Simulation summary

Crystal  Symmetry  Functional  Heat of formation [eV per atom]
Li2Pb2Se3  C2/m  PET-MAD-S 1.6 (machine-learned potential)  -0.97
HgZnSSe  P63mc  vdW-DF-C09  -0.49
orthorhombic MoTiNb$_2$Se$_8$  Pmm2  r²SCAN+D3(BJ)  -0.93
monoclinic B$_5$N$_3$As$_2$  Cm  GGA-PBEsol  -0.27